According to hybrid DFT (HSE06), an atomically thin sheet of GeSSe (+0.8% biaxial strain in its plane) (remark: doubtful) has an electron affinity of 5.3 eV. According to DFT (LDA), an atomically thin sheet of Mn2AsPS6 (+1.5% biaxial strain in its plane) has an electron affinity of 5.4 eV.